Computed values

We ran DFT (r2SCAN) on NiSi2(111)/TiN(111) coincidence interface with Si and N terminations respectively, Ni on a Si site (Γ = 1/0.88 nm⁻² (antisite atoms), 7:12 surface-cell registry, azimuthal rotation 10.9°, TiN strained -2.8% and -2.8%) (remark: this method missed its lab check; an idealized interface, with no sites tried inside the TiN; the conductor would break within itself first; the fracture surfaces are metastable) and found that its Rice–Wang ΔW_sep per antisite atom, antisite on the NiSi2 fracture surface (negative = embrittling) is -0.67 eV and its change in the ideal work of separation per unit area, antisite on the NiSi2 fracture surface is -0.12 J/m².